Computed values

r²SCAN shifted to the HSE06 gap predicts that NdS2 (P21/c) has a refractive index at 589 nm for light polarized at 3° to a of 2.81, a real part of the refractive index for E ∥ b at 589 nm of 3.06 and a refractive index n for 589 nm light polarised almost normal to the a–b plane of 3.33.

r²SCAN shifted to the HSE06 gap gives Na4Pd3O8 (R-3m) an ordinary refractive index at 589 nm of 2.56 and a refractive index n_c at 589 nm of 2.24.

r²SCAN+rVV10 shifted to the HSE06 gap gives Gd2H2Br3Cl (P3m1) an ordinary refractive index at 589 nm of 2.08 and a refractive index n_c at 589 nm of 1.99.

r²SCAN shifted to the HSE06 gap gives Ba3Tb2IrO9 (P-3m1) an ordinary refractive index at 589 nm of 2.77 and a refractive index n_c at 589 nm of 2.51.

r²SCAN+U shifted to the HSE06 gap gives CrVO4 (No. 74) a refractive index for 589 nm light polarised parallel to the a-axis of 2.81, a real part of the refractive index for E ∥ b at 589 nm of 2.88 and a refractive index n_c at 589 nm of 2.49.

r²SCAN shifted to the HSE06 gap gives Li3Sc3TiS8 (No. 166) an ordinary refractive index at 589 nm of 3.25 and a refractive index n_c at 589 nm of 2.72.

r²SCAN+rVV10 shifted to the HSE06 gap predicts that C6H16O4SSn (P-1) has a refractive index n at 30° from [010] (λ = 589 nm) of 1.60, a RI at 589 nm (28° from the c axis) of 1.60 and a refractive index at 589 nm for light polarized at 25° to a of 1.65.

r²SCAN shifted to the HSE06 gap predicts that LiY2MnS5 (No. 36) has a refractive index for 589 nm light polarised parallel to the a-axis of 2.60, a real part of the refractive index for E ∥ b at 589 nm of 2.54 and a refractive index n_c at 589 nm of 3.26.